SrBi2Te4 (strontium bismuth telluride) (R-3m, no. 166) by AMSET without the carriers' screening of phonons (r²SCAN's bands fitted to HSE06's, with spin-orbit coupling) → electron mobility at 900 K (AMSET) 42 cm²/(V s), AMSET power factor at 900 K and optimal electron doping 10.2 μW/(cm K²), AMSET thermopower at n = 10¹⁹ cm⁻³ and T = 900 K -129 μV K⁻¹, maximum n-type thermoelectric figure of merit at 900 K for an assumed κL 0.34, AMSET-calculated n-type mobility at 900 K along the axis with the second-highest mobility 61 cm²/(V s), electron POP scattering rate at 900 K (undoped crystal) 167.6 per ps
GeMg2N4Sn (Pmn21, no. 31) by AMSET without the carriers' screening of phonons (r²SCAN's bands fitted to HSE06's, with spin-orbit coupling) → electron mobility at 900 K (AMSET) 55 cm²/(V s), AMSET power factor at 900 K and optimal electron doping 4.5 μW/(cm K²), AMSET thermopower at n = 10¹⁹ cm⁻³ and T = 900 K -231 μV K⁻¹, maximum n-type thermoelectric figure of merit at 900 K for an assumed κL 0.31, AMSET-calculated n-type mobility at 900 K along the axis with the second-highest mobility 50 cm²/(V s), electron POP scattering rate at 900 K (undoped crystal) 122.6 per ps
PbSnO3 (lead tin oxide) (R-3, no. 148) by AMSET without the carriers' screening of phonons (r²SCAN's bands fitted to HSE06's, with spin-orbit coupling) → electron mobility at 900 K (AMSET) 2 cm²/(V s), AMSET power factor at 900 K and optimal electron doping 7.0 μW/(cm K²), AMSET thermopower at n = 10¹⁹ cm⁻³ and T = 900 K -570 μV K⁻¹, maximum n-type thermoelectric figure of merit at 900 K for an assumed κL 0.53, AMSET-calculated n-type mobility at 900 K along the axis with the second-highest mobility 2 cm²/(V s), electron POP scattering rate at 900 K (undoped crystal) 668.4 per ps
BaU2O7 (barium uranium oxide) (I41/amd, no. 141) by AMSET without the carriers' screening of phonons (r²SCAN's bands fitted to HSE06's, with spin-orbit coupling) → electron mobility at 900 K (AMSET) 0.0 cm²/(V s), AMSET power factor at 900 K and optimal electron doping 0.6 μW/(cm K²), AMSET thermopower at n = 10¹⁹ cm⁻³ and T = 900 K -657 μV K⁻¹, maximum n-type thermoelectric figure of merit at 900 K for an assumed κL 0.06, AMSET-calculated n-type mobility at 900 K along the axis with the second-highest mobility 0.0 cm²/(V s), electron POP scattering rate at 900 K (undoped crystal) 2408.7 per ps